Formula  Symmetry  Functional  Formation energy per atom [eV/atom]
ordered Ga0.5Al0.5N  P3m1  LDA  -1.29